{"compound": "cubic AlRu", "space_group": "Pm-3m", "system": "Cu_Ru + C_i defect complex, CsCl prototype, 108-site supercell, pair distance 3.73 Å, 1 common host neighbour, C coordinated by 2 Al and 4 Ru", "method": "r2SCAN meta-GGA", "closest C-Al contact [angstrom]": 1.92}